Computed values

Formula	Space group	System	experimental value	Theory	Remark	Result
GeMgO2	P4/nmm	-	-	DFT-PBEsol	doubtful	hole conductivity effective mass (directional harmonic mean) 1.293 m_e
WSiC2	P3m1	-1.2% biaxial strain in the (0001) plane	-	SevenNet-l3i5 (machine-learned potential)	-	strain energy 5.002 meV atom⁻¹; mean in-plane stress σ_∥ (positive = tensile) -5.759 GPa
Li2S4SnSr	I-42m	-1.2% [100] uniaxial strain	unstrained Li2S4SnSr (tetragonal, I-42m): band gap 3.1 eV	HSE06@PBE	-	calculated energy gap 3.56 eV
TaOsAuZn	P4mm	at 8 GPa	-	revTPSS	-	average DOS within approximately ±0.2 eV of the Fermi level 0.638 states/eV per atom; ⟨v_F⟩ 3.351 10⁵ m/s